Simulation summary

At the harmonic transition-state theory on rev-vdW-DF2 level, the reaction Ru(Me-amd)(CO)* → Ru(CO)* + Me-amd* on Ru(0001) (Me-amd: N,N'-dimethylacetamidinate) (remark: this method missed its lab check on barriers) shows a log10 kf(200 °C) in s⁻¹ of 8.0, a log10 kf(300 °C) in s⁻¹ of 8.9, a log10 kf(400 °C) in s⁻¹ of 9.6 and a common logarithm of the rate constant of the back reaction in s⁻¹ per site, at 300 °C and unit coverages of 10.6.